DFT results

Crystal  Case  Functional  Remark  Result
hydrogen-terminated germanium (111) with one hydrogen atom on every surface atom  cell's unreacted Ge-H bonds (8, held in place) around the step Ge-H* + HfCl4 → Ge-HfCl3* + HCl, lateral cell size 1.2 nm²  PBEsol Born charges  not checked against measurements; rough, from few k-points  integrated molar absorption coefficient summed over their IR stretching bands (before the step, field normal to the surface) 188 km/mol
(101) surface of α-cristobalite SiO₂ with 4.9 Q³ silanols/nm²  cell's unreacted O-H bonds (4, held in place) around the step Hf-O-H* + SiCl4 → Hf-O-SiCl3* + HCl (earlier: HfCl4 binds at O-H and loses Cl as HCl, then H2O replaces the grafted group's Cl with OH, releasing HCl (three times)), lateral cell size 1.6 nm²  PBEsol Born charges  not checked against measurements; the product may have lower forms; rough, from few k-points  total IR intensity of their stretching modes after the reaction step (electric field normal to the surface) 34 km/mol
Si(100)-(2×1), with one H on each dimer atom  cell's unreacted Si-H bonds (7, held in place) around the step Si-H* + AlMe3 → Si-AlMe2* + CH4, 1.2 nm² cell  PBEsol Born charges  not checked against measurements; the product may have lower forms; rough, from few k-points  total IR intensity of their stretching modes after the reaction step (electric field normal to the surface) 79 km/mol
hydroxylated α-Al2O3(0001), with 15.3 bridging OH per nm²  cell's unreacted O-H bonds (11, held in place) around the step O-H* + O-HfCl3* → (O)2HfCl2* + HCl (earlier: HfCl4 binds at O-H and loses Cl as HCl), 1.4 nm² cell  PBEsol Born charges  not checked against measurements; rough, from few k-points  integrated molar absorption coefficient summed over their IR stretching bands (before the step, field normal to the surface) 63 km/mol